{"formula": "α-Y", "xc": "MS2", "longitudinal sound speed [km/s]": 4.32, "speed of sound (shear) [km/s]": 2.61, "Debye characteristic temperature [K]": 267, "measured": "longitudinal speed of sound = 4280 m/s, or 4.28 km/s (α), transverse speed of sound = 2420 m/s (α), Debye temperature = 214 K (298 K, calorimetric)"}